Simulation summary

HISS predicts that trigonal Eu₂H₃Cl (P-3m1) ((0001)-plane biaxial strain: +2.4%, cell clamped out of plane) has a net spin moment of 2.33 μ_B/atom. PBEsol gives LaNi2S4 (I41/a) (spins ferromagnetic) a net spin moment of 0.13 μ_B/atom. LDA gives monoclinic iron sesquisulfide (Fe₂S₃) (C2/m) a net spin moment of 0.45 μ_B/atom. TM gives MnS2 (R-3m) a net spin moment of 0.98 μ_B/atom. PBEsol+SOC gives tetragonal Mn₂CoAuSb₂ (P-4m2) a net spin moment of 1.34 μ_B/atom. HSE06 predicts that FeGe2 (P4/mmm) (spins alternating (001) planes) has a net spin moment of 0.00 μ_B/atom. OFR2 predicts that orthorhombic FeCo₁₀Ni (Pmm2) has a net spin moment of 1.61 μ_B/atom. PBEsol predicts that tetragonal MnCo₂PdNi₄ (P-4m2) has a net spin moment of 1.13 μ_B/atom. PBEsol predicts that hexagonal Zr₂FeIn₃ (P6₃/mmc) (in the unit cell of Zr₂FeAl₃) has a net spin moment of 0.14 μ_B/atom. vdW-DF gives BaRuF6 (R-3m) a net spin moment of 0.25 μ_B/atom. HSE06 predicts that orthorhombic Co₅Cu₇ (Cmmm) has a net spin moment of 0.85 μ_B/atom. PBEsol+U predicts that Mg7MnO8 (P4/mmm) has a net spin moment of 0.31 μ_B/atom. PBEsol predicts that MnPd8 (I4/mmm) (spins alternating (101) planes) has a net spin moment of 0.00 μ_B/atom. PBEsol predicts that tetragonal Ti₂Cu₃ (I4/mmm) has a net spin moment of 0.17 μ_B/atom. OFR2 gives tetragonal NbMoCo₆ (P4/mmm) a net spin moment of 0.51 μ_B/atom. MVS predicts that trigonal VZrPt₂S₈ (P3m1) (at 0.5 gigapascals) has a net spin moment of 0.09 μ_B/atom.